DFT results

CoGaNbO6 [P21/c] was studied in r2SCAN+U, where its calculated smallest direct gap equals 1.82 eV.

Within r²SCAN, InTiN₂ [P4/nmm] is found to have a crystallographic density Dx of 5.00 g/cm³, an energy relative to competing phases of 110 meV per atom, an atomization energy per atom of 5.09 eV/atom and a density of states at the Fermi level of 0.33 per eV per atom.